First-principles data

Crystal  Space group  Theory  Result  measured
Ni2CaO4  P2/c, monoclinic  r2SCAN+U  elastic constant (C44) 40.1 GPa; elastic constant (C55) 29.5 GPa; elastic constant (C66) 86.3 GPa; elastic constant (C15) 3.3 GPa; elastic constant (C25) 2.6 GPa; elastic constant (C35) 6.1 GPa  -
KAl2(PO4)2(OH)·4H2O  Pba2  r2SCAN+rVV10  quadrupole coupling size (Al) 4.69 MHz; highest NQR line (Al) 1.37 MHz; field gradient Vzz (P) -0.56 ×10²¹ V/m²; field gradient's asymmetry (P) 0.82  -
Rh5NiTi2  Pbam, orthorhombic  r²SCAN  resistivity times mean free path along worst axis 12.0 ×10⁻¹⁶ Ω m²  -
Cu2ScY3  Pmc21, orthorhombic  r²SCAN  net moment 0.0 μB/atom  -
Ta2GeC  R3m, rhombohedral  r²SCAN  mean Bader basin volume (Ta) 13.1 Å³; mean Bader basin volume (Ge) 18.8 Å³; mean Bader basin volume (C) 11.3 Å³  -
NbPdZn2  P4/mmm  r²SCAN  unscreened plasma energy of free electrons 5.35 eV; least unscreened plasma energy over polarisations 4.85 eV; lowest plasmon 16.12 eV; plasmonic quality −ε1/ε2 at 633 nm 0.46; sunlight absorbed by an opaque piece 38 %; daylight through a 10 nm film 37 %  -
NbSr3As4  Pnma, orthorhombic  r2SCAN+rVV10  calculated band gap 0.0 eV  -
HgAgBrF2  P21/m, monoclinic  r2SCAN+rVV10  volume 19 Å³/atom  -
Sn4Ca4Sr3  Immm, orthorhombic  r²SCAN  electrons per atom (filled shells, Sn 5s) 1.7; band centre from the valence band top (filled shells, Sn 5s) -6.82 eV; electrons per atom (filled shells, Sn 5p) 4.3; band centre from the valence band top (filled shells, Sn 5p) -1.37 eV  -
FeMn3P2  Pmc21, orthorhombic  r²SCAN  shear modulus 79.6 GPa; Young's modulus 200 GPa; Poisson ratio 0.26; density 6.45 g/cm³; hydrostatic bulk modulus 136 GPa; universal anisotropy index 0.61  -
Pd2Ni5Co  Immm, orthorhombic  r²SCAN  net moment 0.8 μB/atom  -
CsCuBr2Cl  I4/mmm  r2SCAN+rVV10  energy above hull 0.0 meV/atom; cohesive energy 3.08 eV/atom; density 4.60 g/cm³  -
HgAg2GeSe4  I-42m, tetragonal  r2SCAN+rVV10  field gradient Vzz (Se) 28.0 ×10²¹ V/m²; field gradient's asymmetry (Se) 0.70  -
KLuW2O8  C2/c  r2SCAN shifted to the HSE06 gap  refractive index at 589 nm (at 65° from c) 2.09; refractive index at 589 nm (at 24° from a) 2.15; refractive index at 589 nm (along b) 2.15  refractive index 2.03 (monoclinic I2/c, at 1000 nm, middle principal value)
Hf2IrAl3  R-3m  r²SCAN  calculated band gap with spin-orbit coupling 0.00 eV  -
Mo6HfErRb5O24  R-3c, rhombohedral  r²SCAN  mean electron mass 4.10 m_e  -